- BeCdSi2As4 in I-4, -0.75% uniaxial strain along [001]: TPSSh average volume per atom 21.4 A^3/atom
- Mg3ZnO4 in C2/m, +0.8% biaxial strain in the (010) plane: SCAN0 calculated VBM–CBM gap 6.25 eV
- Ca3Mg2Cu2P4 in P-3m1: GGA-PBEsol (remark: doubtful: the gap is so narrow that the bands may be inverted) harmonic mean of the directional hole effective masses 0.198 m₀
- SbS in P-3m1: r²SCAN+D3(BJ) average volume per atom 25.6 A^3/atom